Computed values

Calculations on B substituting for Cd (BCd) in Mg3CdTe4 (space group P-43m, cubic) (atomically ordered alloy) with HSE06 yield a d_min(B–Te), q = +1 of 2.34 Å, a Δr(B) from the lattice site, q = +1 of 0.03 Å, a d_min(B–Te), q = -1 of 2.40 Å and a Δr(B) from the lattice site, q = -1 of 1.66 Å.